DFT results

Formula & Case & Functional & Remark & Result \\
\hline
bare TiN(100) & RuO4 adsorbed on a full inhibitor layer of 1-hexyne (bound by BuCCH → C6H9* + ½ H2; 5.6 per nm²), less one molecule per cell,, 1.78 nm² cell & r2SCAN+rVV10 & not checked against measurements; its electronic state is in doubt; the adsorbed precursor is ionized, so this holds only at about one per cell & adsorption energy for molecular (undissociated) adsorption, negative if favourable -1.03 eV \\
α-cristobalite SiO2(101) with 4.9 Cl per nm² & reaction Cl* + Hf(NEtMe)4 → NEtMe* + HfCl(NEtMe)3 (Hf(NEtMe)4 = tetrakis(ethylmethylamido)hafnium), 1.63 nm² cell & r2SCAN+rVV10 & not checked against measurements; the gaseous product is hardly bound there & ΔE_rxn (separated reactants → adsorbed products) -0.49 eV \\
bare Ru(0001) slab & reaction [C11H26NSi]* + HfCp(NMe2)3 → NMe2* + [C11H26NSi]Hf(C5H5)(NMe2)2* (HfCp(NMe2)3 = (cyclopentadienyl)tris(dimethylamido)hafnium) at a full inhibitor layer of (dimethylamino)dimethyl(octyl)silane (bound by SiMe2(nOct)(NMe2) → SiC12H28N* + ½ H2; 1.9 per nm²), less one molecule per cell,, at a gas pressure of 10 Pa, in a 1.57 nm² simulation cell & transition-state theory on rev-vdW-DF2//r2SCAN+rVV10 & not checked against measurements; from a constrained structure, not a true saddle; the final products' energy is unknown; the reference layer relaxed to a lower form; with estimated vibrations & lg(r_net / s⁻¹) per site, competing pathways excluded, T = 150 °C -31.3; lg(r_net / s⁻¹) per site, competing pathways excluded, T = 250 °C -26.6; lg(r_net / s⁻¹) per site, competing pathways excluded, T = 350 °C -23.4 \\
bare Cu(111) slab & reaction [C4H9S]* + Ru(EtCp)(NC4H4) → EtCp* + [C4H9S]Ru(NC4H4) (Ru(EtCp)(NC4H4) = (ethylcyclopentadienyl)(pyrrolyl)ruthenium) at a full inhibitor layer of butanethiol (bound by BuSH → C4H9S* + ½ H2; 6.1 per nm²), less one molecule per cell,, in-plane cell area 1.48 nm² & rev-vdW-DF2//r2SCAN+rVV10 & not checked against measurements & ΔE, separated reactants → separated products 2.67 eV \\
amorphous Si3N4 with 4.3 NH2 and 4.3 NH per nm² & reaction N-H* + Ru(tmm)(CO)3 → N-Ru(CO)3(tmm·H)* (Ru(tmm)(CO)3 = tricarbonyl(trimethylenemethane)ruthenium) at a full inhibitor layer of phenol (bound by phenol → C6H5O* + H*; 1.7 per nm²), less one molecule per cell,, 1.16 nm² cell & r2SCAN+rVV10 & not checked against measurements; its edge-sharing tetrahedra may be unusually reactive; one patch of a glass that a learned potential made; the slab has a lower form & ΔE_rxn (separated reactants → adsorbed products) -0.37 eV \\
amorphous HfO2 with 6.7 OH per 100 Å² of surface & HfI4 adsorbed on a full inhibitor layer of (dimethylamino)trimethylsilane (bound by SiMe3(NMe2) + H* → SiC3H9* + C2H7N; 2.5 per nm²), at a gas pressure of 10 Pa, in a 1.19 nm² simulation cell & transition-state theory on HSE06-D3(BJ)//r2SCAN+rVV10 & not checked against measurements; one patch of a glass that a learned potential made; with estimated vibrations & log10 of the fractional coverage of physisorbed or chemisorbed intact molecules in equilibrium with the gas at 250 °C, not counting reactions -0.1 \\
bare W(110) slab & reaction [C6H5FN]* + MoCl5 → Cl* + [C6H5FN]MoCl4* at a full inhibitor layer of FC6H4NH2 (bound by FC6H4NH2 → C6H5NF* + ½ H2; 2.7 per nm²), at a gas pressure of 10 Pa, in a 1.48 nm² simulation cell & transition-state theory on optB88-vdW//r2SCAN+rVV10 & not checked against measurements; each molecule is taken to wait as the bound ion; from a constrained structure, not a true saddle; the adsorbed precursor is ionized, so this holds only at about one per cell; the product can fall back, so it assumes a further step that takes 1 s; with estimated vibrations & lg(r_net / s⁻¹) per site, competing pathways excluded, T = 250 °C -0.2; lg(r_net / s⁻¹) per site, competing pathways excluded, T = 400 °C -1.9; lg(r_net / s⁻¹) per site, competing pathways excluded, T = 550 °C -4.2 \\
pristine W-terminated WC(0001) surface & (cyclopentadienyl)tris(dimethylamido)hafnium adsorbed, in-plane cell area 0.88 nm² & optB88-vdW//r2SCAN+rVV10 & not checked against measurements & adsorption energy for molecular (undissociated) adsorption, negative if favourable -3.13 eV \\
bare Co(0001) slab & reaction MoCl5 → MoCl5* (between the inhibitors) at a full inhibitor layer of ethanol (bound by EtOH → C2H5O* + ½ H2; 5.4 per nm²), at a gas pressure of 10 Pa, in a 1.47 nm² simulation cell & transition-state theory on optB88-vdW//r2SCAN+rVV10 & not checked against measurements; from a constrained structure, not a true saddle; its electronic state is in doubt; the inhibitors move aside, over an unknown barrier; the top may be a constrained point on the way into the layer; with estimated vibrations & log kb (base 10, backward reaction, s⁻¹) at 400 °C 12.2 \\
amorphous InGaZnO4 with 6.9 OH per 100 Å² of surface & reaction O-H* + Ru(PhEt)(Et-chd) → O-Ru(PhEt)(Et-chd·H)* (Ru(PhEt)(Et-chd) = (1-ethyl-1,4-cyclohexadiene)(ethylbenzene)ruthenium), at a gas pressure of 10 Pa, in a 1.16 nm² simulation cell & transition-state theory on r2SCAN+rVV10 & this method missed its lab check on sticking probabilities; a lower path may exist; crowded by its periodic images; one patch of a glass that a learned potential made; the slab has a lower form & activation energy for reaction out of the adsorbed state from the Arrhenius equation at 250 °C 1.11 eV; base-10 logarithm of the Arrhenius A factor for reaction from the adsorbed precursor state in s⁻¹ at 250 °C 11.9; log k (base 10, k in s⁻¹) for the surface reaction from the adsorbed state at 250 °C 1.3; log kb (base 10, backward reaction, s⁻¹) at 250 °C 4.9; log10 of the forward rate per site in s⁻¹ at 250 °C, ignoring the reverse reaction -2.1 \\
Mo(110) with a (2×1) array of threefold-coordinated O adatoms at a coverage of 0.5 ML & MoO2Cl2 adsorbed on a full inhibitor layer of aniline (bound by aniline → C6H6N* + ½ H2; 3.9 per nm²), in-plane cell area 1.82 nm² & r2SCAN+rVV10 & - & nearest-neighbor distance from the molecule's O to inhibitor H 2.40 Å; vertical distance of the precursor's Mo above the undisturbed layer's highest heavy atom 1.3 Å; total Bader charge of the adsorbed molecule -0.24 e \\
amorphous Ta2O5 with 4.7 OH per 100 Å² of surface & reaction MoCl5 → MoCl4* + Cl* at a full inhibitor layer of trimethoxy(propyl)silane (bound by Si(nPr)(OMe)3 + H* → SiC5H13O2* + CH4O; 1.6 per nm²), in-plane cell area 1.27 nm² & HSE06-D3(BJ)//r2SCAN+rVV10 & not checked against measurements; in the adsorbed product the ligand only bridges to the surface; one patch of a glass that a learned potential made; the slab has a lower form & ΔE_rxn (separated reactants → adsorbed products) -1.29 eV \\
clean C54-TiSi2(001) & reaction C4H9S* → C4H8 + SH* at a full inhibitor layer of butanethiol (bound by BuSH → C4H9S* + H*; 5.1 per nm²), in-plane cell area 1.57 nm² & rev-vdW-DF2//r2SCAN+rVV10 & r2SCAN+rVV10 missed its lab check on layers' densities and losses; the slab has a lower form & activation energy barrier 1.62 eV; reaction energy to the adsorbed products 1.04 eV; ΔE_rxn to the separated products 1.48 eV; by-product desorption energy 0.44 eV \\
disordered RuO2 on Ru(0001) with an OH density of 3.8 nm⁻² (ruthenium native-oxide model) & reaction Ru(tmm)(CO)3 → Ru(tmm)(CO)2* + CO (Ru(tmm)(CO)3 = tricarbonyl(trimethylenemethane)ruthenium) at a full inhibitor layer of pyridine (bound by pyridine → pyridine*; 1.9 per nm²), less one molecule per cell,, at a gas pressure of 10 Pa, in a 1.57 nm² simulation cell & transition-state theory on r2SCAN+rVV10 & not checked against measurements; from a constrained structure, not a true saddle; one patch of a glass that a learned potential made; the products lie above the transition state; with estimated vibrations & lg(r_net / s⁻¹) per site, competing pathways excluded, T = 150 °C -2.2; lg(r_net / s⁻¹) per site, competing pathways excluded, T = 250 °C -0.4; lg(r_net / s⁻¹) per site, competing pathways excluded, T = 350 °C -0.2 \\
clean TiC(100) surface & reaction Hf(NEtMe)4 → C12H31HfN4* + H* (by C-H scission; Hf(NEtMe)4 = tetrakis(ethylmethylamido)hafnium), at a gas pressure of 10 Pa, in a 1.21 nm² simulation cell & transition-state theory on r2SCAN+rVV10 & this method missed its lab check on sticking probabilities; crowded by its periodic images; the product can fall back, so it assumes a further step that takes 1 s & lg(r_net / s⁻¹) per site, competing pathways excluded, T = 150 °C -1.4; lg(r_net / s⁻¹) per site, competing pathways excluded, T = 250 °C -0.8; lg(r_net / s⁻¹) per site, competing pathways excluded, T = 350 °C -2.1; lg(r_net / s⁻¹) per site, competing pathways excluded, T = 450 °C -4.4 \\
amorphous Al2O3 with 7.2 OH per 100 Å² of surface & reaction C10H23Si* + H2 → C10H24Si + H* at a full inhibitor layer of (dimethylamino)dimethyl(octyl)silane (bound by SiMe2(nOct)(NMe2) + H* → SiC10H23* + C2H7N; 2.7 per nm²), in-plane cell area 1.11 nm² & HSE06-D3(BJ)//r2SCAN+rVV10 & r2SCAN+rVV10 missed its lab check on layers' densities and losses; one patch of a glass that a learned potential made; the slab has a lower form & ΔE_rxn (separated reactants → adsorbed products) 0.91 eV; ΔE, separated reactants → separated products 2.03 eV; by-product desorption energy 1.11 eV \\
uncovered cubic TaN(100) in a distorted form & reaction [C2H3O2]* + Ta(NMe2)5 → NMe2* + [C2H3O2]Ta(NMe2)4* (Ta(NMe2)5 = pentakis(dimethylamido)tantalum) at a full inhibitor layer of acetic acid (bound by AcOH → C2H3O2* + ½ H2; 5.2 per nm²), less one molecule per cell,, at a gas pressure of 10 Pa, in a 1.54 nm² simulation cell & transition-state theory on rev-vdW-DF2//r2SCAN+rVV10 & not checked against measurements; from a constrained structure, not a true saddle; its electronic state is in doubt; other bonds change too; the ideal slab's distortion is peculiar to this cell; with estimated vibrations & lg(r_net / s⁻¹) per site, competing pathways excluded, T = 150 °C -33.6; lg(r_net / s⁻¹) per site, competing pathways excluded, T = 250 °C -28.3; lg(r_net / s⁻¹) per site, competing pathways excluded, T = 350 °C -24.6 \\
amorphous MoO3 with 4.1 OH per nm² (a model of molybdenum's native oxide), carrying the product of Ru(dmbd)(CO)3 → Ru(dmbd)(CO)2* + CO & reaction Ru(dmbd)(CO)2* + H2 → Ru(dmbd)(CO)2(H2) (which leaves the surface), 1.46 nm² cell, gas at 10 Pa & transition-state theory on rev-vdW-DF2//r2SCAN+rVV10 & not checked against measurements; a lower path may exist; a spin crossing wasn't calculated; no saddle was found; one patch of a glass that a learned potential made; the precursor's own reaction is doubtful & base-10 logarithm of the reactive sticking coefficient, 250 °C -9.4 \\
OH/H-terminated Si0.5Ge0.5(100) (Si-OH and Ge-H on every dimer, alternating from side to side along the row) & reaction Ru(EtCp)2 → Ru(EtCp)* + EtCp* (with further changes of bonds, opening one of the surface's Si-Ge bonds; Ru(EtCp)2 = bis(ethylcyclopentadienyl)ruthenium), in-plane cell area 1.22 nm² & rev-vdW-DF2//r2SCAN+rVV10 & not checked against measurements; one random arrangement of the alloy & ΔE_rxn (separated reactants → adsorbed products) 0.75 eV \\